Simulation summary

When Y4Pt5Zn intermetallic [C2/m, no. 12] is calculated with DFT (r2SCAN), the number of electrons in occupied 4d states per Y atom is 2.0, the Y 4d-band center vs. E_F (occupied states) is -2.89 eV, the number of electrons in occupied 5d states per Pt atom is 9.1, the Pt 5d-band center vs. E_F (occupied states) is -3.39 eV, the number of electrons in occupied 3d states per Zn atom is 10 and the Zn 3d-band center vs. E_F (occupied states) is -7.40 eV.
When Na2GeOS2 [Cmc2_1, no. 36] is calculated with DFT (r2SCAN), the number of electrons in occupied 3p states per S atom is 4.9 and the barycentre of the filled part of the S 3p band referenced to the valence band edge E_v is -1.31 eV.
We ran DFT (r2SCAN) on La2RhSn2 intermetallic [C2/m, no. 12] and found that its number of electrons in occupied 5s states per Sn atom is 1.4, its Sn 5s-band center vs. E_F (occupied states) is -7.36 eV, its number of electrons in occupied 5p states per Sn atom is 2.8 and its Sn 5p-band center vs. E_F (occupied states) is -2.06 eV.
When Co3Pt5 intermetallic [P4/mmm, no. 123] is calculated with DFT (r2SCAN), the number of electrons in occupied 3d states per Co atom is 7.6, the Co 3d-band center vs. E_F (occupied states) is -2.85 eV, the number of electrons in occupied 5d states per Pt atom is 9.0 and the Pt 5d-band center vs. E_F (occupied states) is -3.58 eV.
We ran r2SCAN+U on Pu2Br3Cl [C2/m, no. 12] and found that its number of electrons in occupied 6d states per Pu atom is 1.1, its barycentre of the filled part of the Pu 6d band referenced to the valence band edge E_v is -5.76 eV, its number of electrons in occupied 5f states per Pu atom is 6.0, its barycentre of the filled part of the Pu 5f band referenced to the valence band edge E_v is -0.54 eV, its number of electrons in occupied 4p states per Br atom is 5.3 and its barycentre of the filled part of the Br 4p band referenced to the valence band edge E_v is -5.15 eV.
We ran DFT (r2SCAN) on Sc2ZrAu3 intermetallic [P2/m, no. 10] and found that its number of electrons in occupied 3d states per Sc atom is 1.9, its Sc 3d-band center vs. E_F (occupied states) is -2.34 eV, its number of electrons in occupied 4d states per Zr atom is 3.2, its Zr 4d-band center vs. E_F (occupied states) is -2.23 eV, its number of electrons in occupied 5d states per Au atom is 9.6 and its Au 5d-band center vs. E_F (occupied states) is -5.23 eV.
We ran DFT (r2SCAN) on scandium nickel aluminum germanide (Sc3NiAl3Ge2) [P-62m, no. 189] and found that its number of electrons in occupied 3d states per Sc atom is 1.9, its Sc 3d-band center vs. E_F (occupied states) is -2.32 eV, its number of electrons in occupied 3d states per Ni atom is 8.9, its Ni 3d-band center vs. E_F (occupied states) is -2.62 eV, its number of electrons in occupied 3p states per Al atom is 2.4 and its Al 3p-band center vs. E_F (occupied states) is -3.92 eV.
When rubidium copper gold bromide (Rb2CuAuBr6) [I4/mmm, no. 139] is calculated with r2SCAN+rVV10, the number of electrons in occupied 4p states per Rb atom is 6.0, the barycentre of the filled part of the Rb 4p band referenced to the valence band edge E_v is -10.34 eV, the number of electrons in occupied 3d states per Cu atom is 9.6, the barycentre of the filled part of the Cu 3d band referenced to the valence band edge E_v is -1.86 eV, the number of electrons in occupied 5d states per Au atom is 9.3 and the barycentre of the filled part of the Au 5d band referenced to the valence band edge E_v is -4.14 eV.
When Cs6Au2ClF3 [C2/m] is calculated with r2SCAN+rVV10, the number of electrons in occupied 2p states per F atom is 5.8 and the barycentre of the filled part of the F 2p band referenced to the valence band edge E_v is -4.08 eV.
We ran DFT (r2SCAN) on BaSn(OH)6 [P2_1/c, no. 14] and found that its number of electrons in occupied 5p states per Ba atom is 5.9, its barycentre of the filled part of the Ba 5p band referenced to the valence band edge E_v is -9.62 eV, its number of electrons in occupied 5s states per Sn atom is 0.7, its barycentre of the filled part of the Sn 5s band referenced to the valence band edge E_v is -6.29 eV, its number of electrons in occupied 5p states per Sn atom is 1.0 and its barycentre of the filled part of the Sn 5p band referenced to the valence band edge E_v is -3.66 eV.
When C10H8AgN2O10V4 [P-1, no. 2] is calculated with r2SCAN+rVV10, the number of electrons in occupied 2p states per O atom is 4.7, the O 2p-band center vs. E_F (occupied states) is -4.54 eV, the number of electrons in occupied 2p states per N atom is 3.4, the N 2p-band center vs. E_F (occupied states) is -5.72 eV, the number of electrons in occupied 1s states per H atom is 0.7 and the H 1s-band center vs. E_F (occupied states) is -6.98 eV.
When HfZn3 [R-3m] is calculated with DFT (r2SCAN), the number of electrons in occupied 5d states per Hf atom is 4.1, the Hf 5d-band center vs. E_F (occupied states) is -2.01 eV, the number of electrons in occupied 3d states per Zn atom is 9.9 and the Zn 3d-band center vs. E_F (occupied states) is -7.39 eV.